First-principles data

- hydrogen-passivated Si(100)-2×1 surface with one hydrogen atom on each dimer atom, etch step (*Si)2(*SiH)Si• + XeF2(g) → (*Si)2(*SiH)SiF + XeF(g) (the dangling bond taking F from XeF2), lateral cell size: 1.18 nm²: HSE06-D3(BJ)//r2SCAN+rVV10 (remark: this method missed its lab check on barriers; no saddle was found; other bonds change too; semilocal DFT tends to lower or remove radicals' barriers) overall barrier (largest rise from any state to a later one, desorption included) 3.06 eV